Q: What does r2SCAN+rVV10 with HSE06 band edges give for a Dy-on-Cd substitution in ordered Cd0.5Zn0.5Te in Cm, #8 (2a site at x = 0.24, y = 0, z = 0.91, growth conditions giving the lowest defect formation energy)?
A: The formation energy with Fermi level in mid gap is 1.05 eV.

Q: What does r2SCAN+rVV10 with HSE06 band edges give for Si on B's site in BPS4 in I222?
A: The zero phonon line (hole capture at charge 0) is 2.09 eV, the relaxation energy (hole capture at charge 0) is 1.23 eV, the mean phonon energy (hole capture at charge 0) is 27 meV, the lower bound on the Huang Rhys factor (hole capture at charge 0) is 45.4, the classical barrier to nonradiative capture (hole capture at charge 0) is 0.15 eV and the emission peak if radiative (hole capture at charge 0) is 0.85 eV.

Task: estimate the DFT-r2SCAN result for the GaVO4 (100) surface in C2/m, #12 (outermost layer O, subsurface V, from the bulk band edges).
Answer: electron affinity 6.8 eV

Task: estimate the DFT-HSE06 result for a F-on-O substitution in K4(H2P2O7)2·H2O in C2/c, #15 (on the 4e position, fractional coordinates 0, 0.5, 0.25).
Answer: transition level above valence band (+1/-1) 4.60 eV and transition level below conduction band (+1/-1) 2.52 eV

Q: What does DFT-r2SCAN give for the SrAu5 (11-21) surface in P6/mmm, #191 (outermost layer Au, subsurface SrAu4 and, on the other side, outermost layer SrAu4, subsurface Au)?
A: The mean surface energy is 0.83 J/m² and the mean tensile surface stress averaged over directions is 1.3 N/m.

Task: estimate the DFT-r2SCAN result for a self-trapped electron in Ag4SiO4 in P42/n (remark: no self-trapped carrier was found).
Answer: trapping energy 0.00 eV

Task: estimate the DFT-r2SCAN result for the (001) surface of Ag3Sn in I4/mmm (ending in 2 Ag over AgSn).
Answer: work function 4.1 eV

Q: What does r2SCAN with HSE06 band edges give for a F-on-Te substitution in ordered ZnTe0.5S0.5 in Cm, #8 (2a site at x = 0.43, y = 0, z = 0.79, growth conditions giving the lowest defect formation energy)?
A: The formation energy with Fermi level in mid gap is 1.19 eV.